DFT results

We ran r2SCAN+D3(BJ)-ATM on gold incorporated on the silver sublattice (next to 12 Ag) in tetragonal Ag₃Al₄ (space group I4/mmm, #139) (1 in 15) (remark: doubtful: it includes the strain energy of another functional's geometry) and found that its energy of substitution is -0.23 eV. When the (101̄1) facet of hexagonal diamond Si (10.3 Å film, hydrogen-capped) is calculated with PBEsol, the electron affinity is 3.86 eV. We ran PBE on a neutral titanium antisite on the beryllium site in hexagonal BeTiB (space group P6̄m2, #187) (24-atom cell, from the pure elements) and found that its formation energy is 3.16 eV. We ran revPBE on monoclinic HfSnSe₄ (space group P2/m, #10) and found that its density of electronic states g(E) within roughly 0.2 eV on either side of the Fermi level is 0.213 states/eV per atom. We ran PBE on the (110) surface of Ti3Mo4 (space group C2/m) (4.2 Å film) and found that its vacuum work function is 4.32 eV. We ran WC on the (100) facet of anti-K2NiF4-type Ca₄As₂O (4.5 Å film) and found that its ionisation energy is 2.81 eV. When a neutral Cu vacancy in theta-Al2Cu (space group I4/mcm) (24-atom cell) is calculated with PBEsol, the density of electronic states g(E) within roughly 0.4 eV on either side of the Fermi level is 0.368 states/eV per atom. We ran PBE on indium incorporated on the cadmium sublattice in alpha-CdSO₄ (space group Pmn2₁, #31) (1 in 4) and found that its unit-cell parameter a is 6.678 Å, its length of lattice vector b is 4.894 Å, its length of lattice vector c is 4.924 Å, its average distance from the dopant site to its 6 nearest neighbors is 2.458 Å and its relative change in volume per atom is 2.668 %. When monoclinic Sc₃GaBAlN₆ (space group Cm, #8) is calculated with WC (remark: doubtful: it includes the strain energy of another functional's geometry), the enthalpy of mixing ΔH_mix from the Cm end members Sc₃Ga₂AlN₆ and Sc₃B₂AlN₆ is 5.964 meV atom⁻¹. When tetragonal AlFeCoNi (space group I4/mmm, #139) is calculated with revPBE (remark: doubtful: it includes the strain energy of another functional's geometry), the E_form is -0.33 eV atom⁻¹. We ran LDA on F substituting for O (next to 2 Hf and 1 Nb) in TiHf2NbO8 (space group C2/m) (12.5% F) (remark: doubtful: the average over energy may be far from the value at the Fermi level itself, and can even change the other way) and found that its density of electronic states g(E) within roughly 0.4 eV on either side of the Fermi level is 0.363 states/eV per atom. We ran PBEsol on the (112̄0) facet of trigonal InGa₂Sb₂Bi (space group P3m1, #156) (4.5 Å film) and found that its γ_surf is 0.38 J m-2. We ran MACE-MPA-0 (machine-learned potential) on InGa3O6 (space group R3) and found that its volume per atom is 10.7 Å^3/atom. We ran PBE on the (0001) facet of A-type Lu₂O₃ (5.8 Å film) and found that its γ_surf is 0.75 J m-2. When the (10-10) surface of SiC (space group P63/mmc) (9.9 Å film) is calculated with PBE (remark: doubtful: it includes the strain energy of another functional's geometry), the γ_surf is 3.02 J m-2. In experiments on SiC (hexagonal, P63mc), the mean surface energy is 3 J/m². When monoclinic BiSbTe₃ (space group P2/m, #10) is calculated with LDA (remark: doubtful: it includes the strain energy of another functional's geometry), the E_form is -0.15 eV atom⁻¹. We ran rev-vdW-DF2 on BiSeBr (space group Pnma) (remark: doubtful: it relaxed to a cell whose proportions differ from the given one's by over 8%) and found that its calculated energy gap is 1.48 eV. In experiments on it, the optical gap is 1.5 eV (light polarised E parallel to c). We ran PBEsol on cubic LiAg₂Ga (space group Fm3̄m, #225) and found that its E_form is -0.25 eV atom⁻¹. We ran r2SCAN on monoclinic Sc₂TaNbO₈ (space group P2, #3) and found that its volume per atom is 11.6 Å^3/atom. When trigonal Sn₃C₂Ge (space group P3m1, #156) is calculated with MS2, the density of electronic states g(E) within roughly 0.4 eV on either side of the Fermi level is 0.178 states/eV per atom. We ran r2SCAN on indium incorporated on the silicon sublattice (site 1 of 5) in monoclinic SnSi₅Ge₅C (space group Pm, #6) (1 in 10) and found that its density of electronic states g(E) within roughly 0.4 eV on either side of the Fermi level is 0.116 states/eV per atom. We ran HSE06@PBE on monoclinic AlB₅N₆ (space group Cm, #8) and found that its calculated smallest valence-to-conduction band gap at the same k-point is 4.296 eV. We ran revPBE on the (001) facet of tetragonal Cu₂As (space group P4/nmm, #129) (11.9 Å film) and found that its vacuum work function is 4.60 eV. When Cu4BrCl3 (space group P-43m) is calculated with PBE+SOC, the volume per atom is 20.8 Å^3/atom.